DFT results

second intermediate in the aqueous cleavage of the Zr-O bond of ZrF3-OSi(OH)3 (a cluster model of a silicate of Zr) by HCl, 3 further explicit waters, etchant at 1 mol/L, its parts already together, a path on which the metal first binds the new group; at this point: with the bond whole and a new group other than water on the metal by ωB97M-V/SMD//B3LYP-D4 → Zr(central)–O(leaving) Wiberg index 0.34, intrinsic atomic orbital (IAO) charge on the Zr center 1.80 e, charge of the departing O atom in the intrinsic atomic orbital basis -0.88 e, Wiberg bond index of the newly formed Zr–Cl bond 0.64
intermediate in the aqueous cleavage of the Zr-O bond of Zr(OH)3-OZr(OH)3 (a cluster model of ZrO2) by NH2OH (by its O), 3 further explicit waters, etchant at 1 mol/L, a path on which the metal first binds the new group; at this point: with the bond whole and a new group other than water on the metal by ωB97M-V/SMD//B3LYP-D4 → Zr(central)–O(leaving) Wiberg index 0.47, intrinsic atomic orbital (IAO) charge on the Zr center 1.71 e, charge of the departing O atom in the intrinsic atomic orbital basis -0.83 e
fourth TS on the aqueous pathway for H3PO4-induced Zr–O bond cleavage in the Zr(OH)3–OZr(OH)3 cluster representing ZrO2, no further explicit waters, etchant at 1 mol/L, a path on which the metal first binds the new group; at this point: Zr-O forms by ωB97M-V/SMD//B3LYP-D4 → Zr(central)–O(leaving) Wiberg index 0.59, intrinsic atomic orbital (IAO) charge on the Zr center 1.89 e, charge of the departing O atom in the intrinsic atomic orbital basis -0.79 e, Zr-O Wiberg bond order (forming bond) 0.05